Computed values

r2SCAN+rVV10 gives a single Na adatom on the Ir(111) surface a shortest distance to an Ir atom at the transition state of the lowest-barrier hop of 2.92 Å, a height above the topmost atom of the clean surface at the saddle point of the lowest-barrier hop of 2.58 Å, a Bader charge at the transition state for the most favourable hop of 0.87 e and an absolute Hirshfeld spin moment of the adatom at the saddle point of the easiest hop of 0.00 Bohr magnetons.